First-principles data

formula; space group; system; theory; remark; result
Ga1 In1 O4 Zn1; P2/m; interstitial F atom paired with a substitutional Al impurity at the Zn site, Ga and Zn ordered in rows, charge 0, atom: Al with 5 O at 1.79 to 2.15 Å and 1 F at 1.83 Å, part of the defect; r2SCAN ΔSCF; such values missed their lab check, which had only other elements; "Al 2p core-level binding energy shift relative to substitutional Al on the Ga site in charge state 0 -0.13 eV; initial-state term of ΔE_B(Al 2p) (reference: Al on the Ga site, defect charge 0) -0.19 eV; core-hole screening contribution to the Al 2p binding-energy shift with respect to substitutional Al_Ga with charge 0 0.06 eV"
amorphous Al2O3 layer on beta-Ga2O3(-201); -; "Al atom (bonded to 3 O at 1.79 to 1.86 Å and 1 Al at 2.63 Å; 1.6 Å from the defect's centre; 4.7 Å into the amorphous Al2O3 from the interface) at an O vacancy (charge 0; 5.4 Å into the amorphous Al2O3 from the interface) in a stack"; HSE06 ΔSCF; "atoms' shifts narrowly missed their lab check; one small model of the interface; the glass has partly ordered; the frozen core made Al's shifts 12% off in test molecules"; Al 2p core-level shift relative to the same atom in the defect-free structure -1.29 eV
amorphous ZrO2 on amorphous Al2O3; -; "Al atom (bonded to 1 H at 1.61 Å and 4 O at 1.79 to 1.96 Å; bonded to the added H; 1.1 Å into the amorphous Al2O3 from the interface) at interstitial H (charge -1; 2.0 Å into the amorphous Al2O3 from the interface) in a stack"; PBEsol ΔSCF on HSE06 geometries; "atoms' shifts narrowly missed their lab check; one small model of the interface; includes a wider rearrangement of the stack; the frozen core made Al's shifts 12% off in test molecules"; "Al 2p binding energy shift relative to the average inside the defect-free amorphous Al2O3 -0.73 eV; initial-state term of the Al 2p XPS chemical shift, measured from the mean peak position within the amorphous Al2O3 layer of the model without the defect -0.30 eV; final-state term in ΔE_B(Al 2p), taking the interior mean of the defect-free amorphous Al2O3 as zero -0.43 eV"
amorphous SiO2 with an amorphous Al2O3 overlayer; -; "Al atom (bonded to 1 H at 1.62 Å, 3 O at 1.77 to 2.10 Å and 1 Si at 2.43 Å; bonded to the added H; 2.1 Å into the amorphous Al2O3 from the interface) at an O vacancy with added H (charge -1; 1.2 Å into the amorphous Al2O3 from the interface) in a stack"; PBEsol ΔSCF on HSE06 geometries; "atoms' shifts narrowly missed their lab check; one small model of the interface; atoms move off their sites; the frozen core made Al's shifts 12% off in test molecules"; "Al 2p core-level shift relative to the same atom in the defect-free structure -1.01 eV; initial-state contribution to the Al 2p core-level shift relative to the same atom without the defect -0.49 eV; Al 2p chemical shift due to final-state effects, relative to the same atom in the defect-free system -0.52 eV"
Al2O3 on (0001) Al0.25Ga0.75N; -; "Al atom (bonded to 3 O at 1.75 to 1.85 Å and 1 N at 1.88 Å; 3.6 Å from the defect's centre; 0.8 Å into the amorphous Al2O3 from the interface at the N face (000-1) of Al0.25Ga0.75N) at an O vacancy (charge 0; 2.9 Å into the amorphous Al2O3 from the interface at the N face (000-1) of Al0.25Ga0.75N) in a stack"; PBEsol ΔSCF on HSE06 geometries; "atoms' shifts narrowly missed their lab check; one small model of the interface; the glass has partly ordered; the frozen core made Al's shifts 12% off in test molecules"; "Al 2p core-level shift relative to the same atom in the defect-free structure 0.10 eV; initial-state contribution to the Al 2p core-level shift relative to the same atom without the defect 0.11 eV; Al 2p chemical shift due to final-state effects, relative to the same atom in the defect-free system -0.01 eV"
amorphous InGaZnO4 with an amorphous Al2O3 overlayer; -; "Al atom (bonded to 3 O at 1.74 to 1.80 Å and 1 N at 1.78 Å; bonded to the added N; 0.5 Å into the amorphous Al2O3 from the interface) at an O vacancy with added N (charge -1; 0.1 Å into the amorphous InGaZnO4 from the interface) in a stack"; r2SCAN ΔSCF on HSE06 geometries; "atoms' shifts narrowly missed their lab check; one small model of the interface; includes a wider rearrangement of the stack; the frozen core made Al's shifts 12% off in test molecules"; Al 2p core-level shift relative to the same atom in the defect-free structure -0.71 eV
rhombohedral perovskite LaAlO3; -; substitutional Si impurity at the Al site, charge +1, atom: Al with 6 O at 1.89 to 2.00 Å, 3.8 Å from the defect; PBEsol ΔSCF on r2SCAN geometries; such values missed their lab check, which had only other elements; binding-energy shift of the Al 2p photoemission peak from its position in the defect-free material 0.25 eV
corundum (Al2O3); -; O interstitial, charge -2, atom: Al with 7 O at 1.82 to 2.36 Å, 1.9 Å from the defect; r2SCAN ΔSCF; such values missed their lab check, which had only other elements; "binding-energy shift of the Al 2p photoemission peak from its position in the defect-free material -0.58 eV; initial-state Al 2p binding-energy shift with respect to the pristine crystal -0.53 eV; final-state contribution to the Al 2p core-level shift relative to the perfect crystal -0.05 eV"
2H-AlN; -; substitutional Ca impurity at the Al site, charge -1, atom: Al with 4 N at 1.82 to 1.91 Å, 3.2 Å from the defect; r2SCAN ΔSCF; such values missed their lab check, which had only other elements; "binding-energy shift of the Al 2p photoemission peak from its position in the defect-free material -0.69 eV; initial-state Al 2p binding-energy shift with respect to the pristine crystal -0.67 eV; final-state contribution to the Al 2p core-level shift relative to the perfect crystal -0.02 eV"
orthorhombic HfO2(100) on amorphous Al2O3; -; "Al atom (bonded to 6 O at 1.88 to 2.15 Å; 4.5 Å into the amorphous Al2O3 from the interface) in a stack"; HSE06 ΔSCF; "atoms' shifts narrowly missed their lab check; one small model of the interface; the frozen core made Al's shifts 12% off in test molecules"; Al 2p binding energy shift relative to the average inside the amorphous Al2O3 0.51 eV
amorphous Al2O3 between W(110) electrodes with 6.2 more O per nm²; -; "Al atom (bonded to 4 O at 1.69 to 1.81 Å; 5.4 Å into the amorphous Al2O3 from the electrode's outer plane) in a stack"; r2SCAN ΔSCF; "atoms' shifts narrowly missed their lab check; one small model of the interface; the stack has a lower, rebuilt form; the shift's zero is unsure by a few tenths of an eV; the frozen core made Al's shifts 12% off in test molecules"; Al 2p XPS chemical shift referenced to the average binding energy of amorphous Al2O3 sites 3 to 5.5 Å from the metal -0.49 eV
amorphous Al2O3 between TiN(001) electrodes; -; "Al atom (bonded to 5 O at 1.80 to 2.06 Å and 1 N at 2.06 Å; 2.1 Å into the amorphous Al2O3 from the electrode's outer plane) in a stack"; r2SCAN ΔSCF; "atoms' shifts narrowly missed their lab check; one small model of the interface; the stack has a lower, rebuilt form; the shift's zero is unsure by a few tenths of an eV; the frozen core made Al's shifts 12% off in test molecules"; Al 2p XPS chemical shift referenced to the average binding energy of amorphous Al2O3 sites 3 to 5.5 Å from the metal -0.99 eV
SiO2 on the polar faces of Al0.25Ga0.75N; -; "Al atom (bonded to 1 O at 1.75 Å and 3 N at 1.90 to 1.93 Å; 0.8 Å into the Al0.25Ga0.75N from the interface at the metal face (0001) of Al0.25Ga0.75N) in a stack"; r2SCAN ΔSCF on HSE06 geometries; "atoms' shifts narrowly missed their lab check; one small model of the interface; the frozen core made Al's shifts 12% off in test molecules"; Al 2p BE shift (reference: mean peak position inside the Al0.25Ga0.75N) 0.01 eV
α-Ge; -; Al–vacancy pair, at the measured lattice, charge -3, atom: Al with 6 Ge at 2.72 to 2.73 Å, part of the defect; HSE06 ΔSCF on r2SCAN geometries; "such values missed their lab check, which had only other elements; one k-point can split like atoms by about 0.3 eV"; Al 2p core-level binding energy shift relative to substitutional Al on the Ge site in charge state -1 0.78 eV
Al2O3/InP(001) stack (In-terminated substrate); -; "Al atom (bonded to 4 O at 1.75 to 1.84 Å; 1.1 Å into the amorphous Al2O3 from the interface) in a stack"; r2SCAN ΔSCF on HSE06 geometries; "atoms' shifts narrowly missed their lab check; one small model of the interface; the frozen core made Al's shifts 12% off in test molecules"; Al 2p binding energy shift relative to the average inside the amorphous Al2O3 -0.21 eV
Ti3AlC(001)/a-HfO2/Ti3AlC(001) MIM structure; -; "Al atom (bonded to 7 Ti at 2.73 to 2.89 Å and 2 Hf at 2.76 to 3.02 Å; in the electrode's outer plane) in a stack"; r2SCAN ΔSCF; "atoms' shifts narrowly missed their lab check; one small model of the interface; the stack's own moments are left out; the frozen core made Al's shifts 12% off in test molecules"; shift in Al 2p binding energy from its average over the electrode's interior aluminum atoms -0.52 eV